Computed values

MS2 predicts that ordered Ge0.125Si0.875 in R3, no. 146 has a density of states within about 0.4 eV of the Fermi energy of 0.069 states/eV per atom.
rev-vdW-DF2 gives a neutral Cu vacancy in WMoCuAl5 in Cmmm (under +1.5% of biaxial strain in the (110) plane (on the ordered crystal's own axes), 32-atom cell) a density of states within about 0.4 eV of the Fermi energy of 0.213 states/eV per atom.
rev-vdW-DF2 predicts that the point defect Si_{Ge}⁰ (site 2 of 4) in ordered PtGe0.5Si0.5 in Pm, no. 6 (32-site supercell) has a density of states within about 0.4 eV of the Fermi energy of 0.267 states/eV per atom.
PBE gives WSiGe in Pmmn, no. 59 a density of states within about 0.4 eV of the Fermi energy of 0.216 states/eV per atom.
RPBE predicts that the point defect V_{Se}⁰ (site 1 of 2) in ordered HfS0.5SeTe0.5 in P3m1, no. 156 (24-site supercell) has a density of states within about 0.4 eV of the Fermi energy of 0.313 states/eV per atom.
TPSS gives MoN in P63/mmc, no. 194 a density of states within about 0.4 eV of the Fermi energy of 0.382 states/eV per atom.
LDA gives SnVNb2O8 in Imm2, no. 44 a density of states within about 0.4 eV of the Fermi energy of 0.438 states/eV per atom, a degree of spin polarisation around EF of 39.87 % and a highest spin magnetic moment among all atomic sites of 1.682 Bohr magnetons.
PBE gives the point defect Sn_{Al} in ordered Ga0.5Al0.5 in R-3m, no. 166 (1 of 16 replaced) (remark: doubtful) a density of states within about 0.4 eV of the Fermi energy of 0.403 states/eV per atom.
PBE gives Ag2BaAs2 in I4/mmm, no. 139 a density of states within about 0.4 eV of the Fermi energy of 0.353 states/eV per atom.
PBEsol predicts that the point defect Zn_{Al} in B2 AlIr in Pm-3m, no. 221 (1 of 16 replaced) has a density of states within about 0.4 eV of the Fermi energy of 0.185 states/eV per atom.
r2SCAN gives AlTi2N in P63/mmc, no. 194 a density of states within about 0.4 eV of the Fermi energy of 0.432 states/eV per atom.
optB88-vdW gives Ge substituting for Sc in Li5ScN2Te in P4/mmm (1 in 4) (remark: doubtful) a density of states within about 0.4 eV of the Fermi energy of 0.103 states/eV per atom.
PBEsol gives the point defect C_{B}⁰ (next to 2 B and 1 C) in CsB3C5 in Amm2, no. 38 (36-site supercell) (remark: doubtful) a density of states within about 0.4 eV of the Fermi energy of 0.144 states/eV per atom.
PBEsol gives a neutral H interstitial in MoGeSi in Pnma (24-atom cell) a density of states within about 0.4 eV of the Fermi energy of 0.128 states/eV per atom.
MS2 gives PdPtSi in I-4m2, no. 119 a density of states within about 0.4 eV of the Fermi energy of 0.396 states/eV per atom.
PBEsol gives VNbTaN3 in P3m1, no. 156 a density of states within about 0.4 eV of the Fermi energy of 0.146 states/eV per atom.